DFT results

Calculations on WZrS4 (P1, triclinic) with HSEsol yield a calculated band-gap energy of 0.30 eV.
Calculations on MgZrRuIn (P4mm) (+1.5% uniaxial strain along [110]) with PET-MAD-S 1.6 (machine-learned potential) yield a mean atomic volume of 19.2 Å³/atom.
With PET-MAD-S 1.6 (machine-learned potential), we obtain for PdS2 (P63/mmc) (remark: doubtful: it includes the strain energy of another functional's geometry) an E − E(Pbca) of 479.9 meV per atom.
Calculations on K2LiFeF6 (P-3m1, trigonal) with r²SCAN (remark: doubtful) yield a hole effective mass mh* harmonically averaged over directions of 7.274 m_e.
Calculations on CsPb2I5 (I4/mcm, tetragonal) with PBEsol+D3 yield a mean atomic volume of 38.2 Å³/atom.
Calculations on ZrCu (P-6m2, hexagonal) with LDA yield an electronic density of states near the Fermi level (within about 0.2 eV) of 0.943 states/eV per atom and an avg. Fermi velocity vF of 3.694 10⁵ m/s.
Calculations on CoAgCu2Al6 (P3m1, trigonal) with PET-OMAD-S (machine-learned potential) yield a mean atomic volume of 14.8 Å³/atom.
With GGA-PBE, we obtain for Nb2SC MAX phase an electronic density of states near the Fermi level (within about 0.2 eV) of 0.413 states/eV per atom.
With WC, we obtain for MnP-type FeP (Pnma) (+3% biaxial strain in the (010) plane, other dimensions held) (remark: doubtful) an electronic density of states near the Fermi level (within about 0.2 eV) of 0.203 states/eV per atom.
Calculations on a nanosheet of germanium(II) selenide with GGA-PBEsol yield an electron affinity of 3.44 eV.
With r²SCAN, we obtain for ordered HfSnS3.5Te0.5 (Cm, monoclinic) (at 6 GPa) a unit-cell parameter a of 12.46 Å, a b lattice parameter of 7.195 Å, a c lattice constant of 7.152 Å, a mass density of 5.930 g cm⁻³, an average nearest-neighbor distance ⟨dNN⟩ of 2.527 Å and a min. Te–1NN distance of 2.784 Å.
Calculations on PbBiSbTe4 (I-4m2) with GFN1-xTB (tight binding) yield a mean atomic volume of 31.1 Å³/atom.
Calculations on ordered W0.5Mo0.5 (Cmmm, orthorhombic) with GGA-PBE yield a formation enthalpy of 0.00 eV/atom.
With GGA-PBE, we obtain for Co2Al13Sn (Amm2, orthorhombic) a mean atomic volume of 16.1 Å³/atom.
With GGA-PBE, we obtain for ordered Ga0.5Al0.5P (R3m, rhombohedral) a lowest ω_opt(Γ) (< 0 if imaginary) of 94.46 cm-1.
Calculations on CaZrV2O8 (I-4m2) with r²SCAN yield a net magnetization of 0.00 μ_B/atom.
Calculations on ordered Hg0.8Mg0.2Se0.2Te0.8 (R3m, rhombohedral) with PET-OMAD-S (machine-learned potential) yield a polycrystalline shear modulus in the Voigt-Reuss-Hill approximation of 10.48 GPa, a Young's modulus (Voigt–Reuss–Hill average) of 29.00 GPa, a c11 of 61.02 GPa, a c12 of 34.97 GPa, a c13 of 30.08 GPa and a c33 of 62.69 GPa.
Calculations on PbSi4Ge5 (I-4m2, tetragonal) (-1% biaxial strain in the (001) plane) with r²SCAN yield a mean atomic volume of 22.8 Å³/atom.
Calculations on Fe3Li (Pm-3m, cubic) with GGA-PBEsol (remark: without LO-TO splitting) yield a highest-frequency Γ mode without LO–TO splitting of 553 cm-1.
As measured, SiO2 (amorphous) has an electron mass of 0.5 m_e (film, tunnelling effective mass, thermally grown thin oxide, Fowler-Nordheim tunnelling). With LDA, we obtain for cristobalite silicon(IV) oxide (P41212, tetragonal) (+3% biaxial strain in the (110) plane) an electron effective mass of 0.55 m_e.
Calculations on Si3CSn2 (P3m1, trigonal) (+4.5% biaxial strain in the (0001) plane, other dimensions held) with rev-vdW-DF2 yield an electronic density of states near the Fermi level (within about 0.2 eV) of 0.094 states/eV per atom, an E_strained − E_unstrained of 42.88 meV per atom and a mean biaxial stress (tension positive) of 6.631 GPa.
With optB88-vdW, we obtain for HgSiNBi (P3m1, trigonal) an electronic density of states near the Fermi level (within about 0.2 eV) of 0.163 states/eV per atom, an avg. Fermi velocity vF of 2.854 10⁵ m/s, a polycrystalline shear modulus in the Voigt-Reuss-Hill approximation of 9.12 GPa, a Young's modulus (Voigt–Reuss–Hill average) of 25.80 GPa, a c11 of 83.21 GPa and a c12 of 39.58 GPa.
With optB88-vdW, we obtain for Pb3Si3CGe5 (P3m1) a mean atomic volume of 25.4 Å³/atom.
With HSE, we obtain for potassium chromite (C2/m, monoclinic) a net magnetization of 0.00 μ_B/atom.